Calculated properties

## Mg/W co-substituted Pca2₁ HfO2 (Mg on 6.25% of cation sites, W on 6.25% of cation sites), zero stress, one Hf28Mg2W2O64 special quasirandom structure (SQS)
r2SCAN+rVV10 results
remark: not checked against measurements
Hill bulk modulus, BH: 207 GPa
shear modulus (Voigt–Reuss–Hill average): 111 GPa

## Sc/W co-substituted Pca2₁ ZrO2 (Sc on 6.25% of cation sites, W on 3.12% of cation sites), zero stress, one Zr29Sc2WO64 special quasirandom structure (SQS)
HSE06 results
remark: not checked against measurements
Hill bulk modulus, BH: 189 GPa
shear modulus (Voigt–Reuss–Hill average): 104 GPa

## polar orthorhombic (Pca21) ZrO2 with Ho on 18.8% of the cation sites and compensating vacancies on 4.69% of the O sites, stress-free, one quasi-random Zr26Ho6O61 cell
PBEsol results
remark: not checked against measurements; the polar phase is strongly distorted; a more distorted form of the stress-free polar phase is lower
Hill bulk modulus, BH: 191 GPa
shear modulus (Voigt–Reuss–Hill average): 77 GPa

## Pca21 La:HfO2 (12.5% La on the cation sublattice, 3.12% compensating V_O on the O sublattice, dopants filling adjacent (001) cation planes in sequence), σ = 0, Hf28La4O62 supercell
LDA results
remark: not checked against measurements; the polar phase is strongly distorted
Hill bulk modulus, BH: 220 GPa
shear modulus (Voigt–Reuss–Hill average): 92 GPa